Formula & Space group & System & Theory & Remark & Result \\
\hline
HfZrS$_3$Te & Cm & (100) plane strained biaxially by +1.5% & vdW-DF2 & - & strain energy per atom 4.252 meV atom⁻¹; mean in-plane stress (negative in compression) 1.680 GPa \\
Ba$_5$SSe$_4$ & Immm & under uniaxial strain of +0.8% in the [010] direction & DFT-LDA & - & strain energy per atom 0.728 meV atom⁻¹; longitudinal stress in uniaxial tension (+) or compression (−) 0.851 GPa \\
ScAl3N4 & P3m1 & +1% biaxial strain in the (0001) plane & r2SCAN+rVV10 & - & strain energy per atom 2.470 meV atom⁻¹; mean in-plane stress (negative in compression) 3.494 GPa \\
BeGeN$_2$ & I-42d & (100) plane strained biaxially by +1.6% & r2SCAN meta-GGA & - & strain energy per atom 4.968 meV atom⁻¹; mean in-plane stress (negative in compression) 5.522 GPa \\
L12 MnPt$_3$ & - & (110) plane strained biaxially by +0.8% & PET-OMat-S (machine-learned potential) & - & strain energy per atom 1.855 meV atom⁻¹; mean in-plane stress (negative in compression) 2.487 GPa \\
Sc$_3$In$_3$Al$_2$N$_8$ (scandium indium aluminum nitride) & P2/m & under uniaxial strain of -3% in the [010] direction & PET-OMAD-S (machine-learned potential) & - & strain energy per atom 10.83 meV atom⁻¹; longitudinal stress in uniaxial tension (+) or compression (−) -10.82 GPa \\
CaNiF6 & R-3 & +1.5% uniaxial strain along [1-100] & PET-MAD-S 1.6+D3(BJ) (machine-learned potential) & - & strain energy per atom 0.191 meV atom⁻¹; longitudinal stress in uniaxial tension (+) or compression (−) 0.340 GPa \\
pyrite-type SnO2 & Pa-3 & +0.5% uniaxial strain along [111] & PET-MAD-S 1.6 (machine-learned potential) & - & strain energy per atom 0.257 meV atom⁻¹; longitudinal stress in uniaxial tension (+) or compression (−) 1.528 GPa \\
dihafnium sulfide & P6$_3$/mmc & (10-10) plane strained biaxially by +2.4% & HSE12s+SOC & - & strain energy per atom 19.89 meV atom⁻¹; mean in-plane stress (negative in compression) 6.538 GPa \\
TiMoS$_4$ (titanium molybdenum sulfide) & R3m & under uniaxial strain of -0.8% in the [1-100] direction & GFN1-xTB (tight binding) & doubtful: it relaxed to a cell whose proportions differ from the given one's by over 8% & strain energy per atom 0.401 meV atom⁻¹; longitudinal stress in uniaxial tension (+) or compression (−) -0.979 GPa \\
BeZn$_4$Se$_3$Te$_2$ & Imm2 & under uniaxial strain of -1.5% in the [010] direction & r2SCAN+SOC & - & strain energy per atom 1.436 meV atom⁻¹; longitudinal stress in uniaxial tension (+) or compression (−) -1.297 GPa \\
chalcopyrite ZnSnP2 & I-42d & +1.6% uniaxial strain along [001], other dimensions held & DFT-LDA & - & strain energy per atom 2.064 meV atom⁻¹; longitudinal stress in uniaxial tension (+) or compression (−) 1.888 GPa \\
BaPbI & R-3m & +3% uniaxial strain along [11-20], other dimensions held & r2SCAN+D3(BJ) & - & strain energy per atom 4.167 meV atom⁻¹; longitudinal stress in uniaxial tension (+) or compression (−) 0.986 GPa \\
BAlAs$_2$ & Pmm2 & (001) plane strained biaxially by -1.5% & GGA-PBEsol & - & strain energy per atom 4.429 meV atom⁻¹; mean in-plane stress (negative in compression) -2.720 GPa \\
SrCaGe$_2$Se$_4$ & P2/m & (001) in-plane biaxial strain of +2.4%, no out-of-plane cell relaxation & optB88-vdW & - & strain energy per atom 10.21 meV atom⁻¹; mean in-plane stress (negative in compression) 2.517 GPa \\
TaVTi4Ga2 & I4/mmm & +2% biaxial strain in the (001) plane & SevenNet-l3i5 (machine-learned potential) & doubtful: it relaxed to a cell whose proportions differ from the given one's by over 8% & strain energy per atom 1.679 meV atom⁻¹; mean in-plane stress (negative in compression) 0.905 GPa \\